Calculations on NO on fluorinated alpha-Al2O3(0001) with 15.3 bridge-bonded F per nm² (coverage 0.73 per nm², intact) with ωB97M-V//r2SCAN+rVV10 (remark: not checked against measurements) yield an adsorption energy (negative if bound) of -0.12 eV.
With r2SCAN+rVV10, we obtain for AlMe3 adsorbed on TiN(111), with a full layer of O in the places of the next N, and H on one O in three (coverage 1.08 per nm², intact) (remark: not checked against measurements; an idealized termination; counts from the monomer, though the vapour can be largely dimers) an adsorption energy (negative if bound) of -1.70 eV.
Calculations on HF adsorbed on α-cristobalite SiO2(101) with 4.9 F per nm² (coverage 0.61 per nm², intact) with ωB97M-V//r2SCAN+rVV10 (remark: not checked against measurements) yield an adsorption energy (negative if bound) of -0.22 eV.
Calculations on trimethyl(pyrrolidino)silane adsorbed on β-Si3N4(0001) with 6.0 F and 6.0 NH per nm² (coverage 0.67 per nm², intact) with ωB97M-V//r2SCAN+rVV10 (remark: not checked against measurements) yield an adsorption energy (negative if bound) of -0.63 eV.
Calculations on cyclic surface species [CH(SiH3)CHCHCHCH] on the Si termination of Mo3Si(110) with r2SCAN+rVV10//rev-vdW-DF2 (remark: the same calculation in rev-vdW-DF2 missed its lab check) yield an adsorption energy (negative if bound) of -2.16 eV and a formation energy (against SiH4(g), CH4(g) and H2(g)) of 4.60 eV.
With optB88-vdW//rev-vdW-DF2, we obtain for Al(CH3)Br2(ads) on Al3Sc(111) with Al/Sc termination (remark: the same calculation in rev-vdW-DF2 missed its lab check; some starts fell apart, so it may be short-lived) an adsorption energy (negative if bound) of -1.94 eV and a formation energy (against Al(s), HBr(g), CH4(g) and H2(g)) of -3.70 eV.
Calculations on MeSH adsorbed on bare Si(100), with buckled dimers (p(2×2)) (coverage 0.85 per nm², intact) with HSE06-D3//r2SCAN+rVV10 (remark: the same calculation in r2SCAN+rVV10 missed its lab check; at best metastable, as a reacted form is lower in r2SCAN+rVV10) yield an adsorption energy (negative if bound) of -1.43 eV.
Calculations on PhSH adsorbed on 4H-SiC(0001), with one OH on each top Si atom (coverage 1.02 per nm², intact) with rev-vdW-DF2//r2SCAN+rVV10 (remark: not checked against measurements; an idealized termination) yield an adsorption energy (negative if bound) of -0.52 eV.
Calculations on CF3COOH-adsorbed hydroxylated m-HfO2 (-111) surface, 2.3 bridging and 2.3 terminal OH groups/nm² (coverage 0.76 per nm², intact) with HSE06-D3//r2SCAN+rVV10 (remark: not checked against measurements; at best metastable, as a reacted form is lower in r2SCAN+rVV10; a bond of the surface opens) yield an adsorption energy (negative if bound) of -1.83 eV.
Calculations on CO adsorbed on Ir(111) precovered with 4.8 CH3C per nm² (1.03 nm² cell) with r2SCAN+rVV10//rev-vdW-DF2 (remark: the same calculation in rev-vdW-DF2 missed its lab check on clean surfaces) yield an adsorption energy (negative if bound) of -2.25 eV and a change in adsorption energy from the clean surface (positive if weaker) of 0.18 eV.
With RPBE-D3//r2SCAN+rVV10, we obtain for atomic Cl adsorbed on fluorinated β-Ga2O3(010), with 2.9 terminal F and 8.7 bridging F per nm² (coverage 0.73 per nm²) (remark: not checked against measurements; the surface is metastable, as it has a lower form) an adsorption energy (negative if bound) of -0.69 eV and an adsorption energy (against half a free Cl2 molecule) of 0.61 eV.
Calculations on atomic Cl adsorbed on Si-terminated hexagonal MoSi2(10-11) with r2SCAN+rVV10//rev-vdW-DF2 (remark: the same calculation in rev-vdW-DF2 missed its lab check) yield an adsorption energy (negative if bound) of -3.73 eV and a formation energy (against HCl(g) and H2(g)) of -1.46 eV.
With rev-vdW-DF2//r2SCAN+rVV10, we obtain for clean p(2×2) Ge(100) with tilted (buckled) surface dimers and adsorbed CF3COOH (coverage 0.78 per nm², intact) (remark: the same calculation in r2SCAN+rVV10 missed its lab check) an adsorption energy (negative if bound) of -0.62 eV.
Calculations on BuOH adsorbed on hydroxylated anatase TiO2(001), with 4.7 terminal OH per nm² (coverage 0.78 per nm², intact) with rev-vdW-DF2//r2SCAN+rVV10 (remark: not checked against measurements; the real surface's reconstruction is left out) yield an adsorption energy (negative if bound) of -0.82 eV.
Calculations on fluorinated m-ZrO2(-111) (18.0 F/nm²) with adsorbed PH3 (coverage 0.75 per nm², intact) with r2SCAN+rVV10 (remark: not checked against measurements; the surface is metastable, as it has a lower form; a bond of the surface opens) yield an adsorption energy (negative if bound) of -0.65 eV.
Calculations on SiMe3(OH) adsorbed on bare Mo(110) (coverage 0.89 per nm², intact) with vdW-DF2 (remark: the same calculation in r2SCAN+rVV10 missed its lab check) yield an adsorption energy (negative if bound) of -0.79 eV.
With RPBE-D3//r2SCAN+rVV10, we obtain for phenol adsorbed on Si0.5Ge0.5(100)-(2×1), with one H on each dimer atom (coverage 0.82 per nm², intact) (remark: not checked against measurements; one random arrangement of the alloy) an adsorption energy (negative if bound) of -0.37 eV.
Calculations on F(ads) on Ru(0001) predosed with B to 23.6 atoms per nm² (1.02 nm² cell) with RPBE//rev-vdW-DF2 (remark: the same calculation in rev-vdW-DF2 missed its lab check on clean surfaces; the surface itself rearranges; the layer rearranges into a lower form than its reference; the search may have missed a lower arrangement of the layer) yield an adsorption energy (negative if bound) of -4.73 eV and a change in adsorption energy from the clean surface (positive if weaker) of -0.99 eV.
Calculations on TiBr4* on Si-terminated C54-TiSi2(111) with r2SCAN+rVV10//rev-vdW-DF2 (remark: the same calculation in rev-vdW-DF2 missed its lab check; some starts fell apart, so it may be short-lived) yield an adsorption energy (negative if bound) of -0.97 eV and a formation energy (against Ti(s), HBr(g) and H2(g)) of -6.14 eV.
Calculations on AlCl3 adsorbate on bixbyite Y2O3(111) bearing 3.1 bridging F per nm² from fluorination (coverage 0.52 per nm², intact) with HSE06-D3//r2SCAN+rVV10 (remark: not checked against measurements; counts from the monomer, though the vapour can be largely dimers) yield an adsorption energy (negative if bound) of -3.81 eV.
Calculations on BMe3 adsorbed on bare Cu(111) (coverage 1.14 per nm², intact) with vdW-DF2 (remark: the same calculation in r2SCAN+rVV10 missed its lab check) yield an adsorption energy (negative if bound) of -0.33 eV.
With r2SCAN+rVV10, we obtain for BuSH adsorbed on bare NiAl(110) (coverage 1.08 per nm², intact) (remark: this method missed its lab check) an adsorption energy (negative if bound) of -0.97 eV.
Calculations on Mo(C6H6)2 on Co(0001) with every fcc hollow filled by H (coverage 1.19 per nm², intact) with r2SCAN+rVV10 (remark: not checked against measurements) yield an adsorption energy (negative if bound) of -0.99 eV.
Calculations on AlEt3 adsorbed on a free sheet of graphene (coverage 0.77 per nm², intact) with RPBE-D3//r2SCAN+rVV10 (remark: not checked against measurements; counts from the monomer, though the vapour can be largely dimers) yield an adsorption energy (negative if bound) of -0.69 eV.
Calculations on H2O adsorbed on Pt(111) with rev-vdW-DF2 (remark: this method missed its lab check) yield an adsorption energy (negative if bound) of -0.40 eV.
Calculations on CO2 on 1L h-BN, free-standing (coverage 0.74 per nm², intact) with ωB97M-V//r2SCAN+rVV10 (remark: not checked against measurements) yield an adsorption energy (negative if bound) of -0.19 eV.
With rev-vdW-DF2, we obtain for HI(ads) on Al3Ti(110) with Al termination (remark: this method missed its lab check; some starts fell apart, so it may be short-lived) an adsorption energy (negative if bound) of -0.30 eV.
Calculations on NiCp2 adsorbed on Ni(111) with optB88-vdW//rev-vdW-DF2 (remark: the same calculation in rev-vdW-DF2 missed its lab check) yield an adsorption energy (negative if bound) of -1.64 eV and a formation energy (against Ni(s), CH4(g) and H2(g)) of 11.23 eV.
With vdW-DF2, we obtain for pyridine adsorbed on θ-TaN(0001), with a full layer of NH in the places of the next N (coverage 1.12 per nm², intact) (remark: not checked against measurements; an idealized termination) an adsorption energy (negative if bound) of -0.44 eV.
With rev-vdW-DF2//r2SCAN+rVV10, we obtain for C2H4 adsorption complex on hydroxylated wz-ZnO(10-10) (3.0 terminal OH/nm², 3.0 bridging OH/nm², 3.0 H2O/nm²) (coverage 0.75 per nm², intact) (remark: not checked against measurements) an adsorption energy (negative if bound) of -0.26 eV.